Computed values

ωB97M-V//r2SCAN+rVV10 run on a-Al2O3 with an OH site density of 7.2 sites/nm², Mo(CO)6 adsorbed on a full inhibitor layer of benzotriazole (bound by benzotriazole + OH* → C6H4N3* + H2O; 3.6 per nm²), A = 1.11 nm² per cell (remark: not checked against measurements; one patch of a glass that a learned potential made; the slab has a lower form) finished: ΔE_ads for the molecularly adsorbed state (negative = stable) = -0.67 eV
HSE06-D3(BJ)//r2SCAN+rVV10 run on a-SiO2 with an OH site density of 4.1 sites/nm², MoCl5 adsorbed on a full inhibitor layer of pivalic acid (bound by tBuCOOH + OH* → C5H9O2* + H2O; 2.8 per nm²), less one molecule per cell,, A = 1.45 nm² per cell (remark: not checked against measurements; one patch of a glass that a learned potential made; the slab has a lower form) finished: ΔE_ads for the molecularly adsorbed state (negative = stable) = -1.12 eV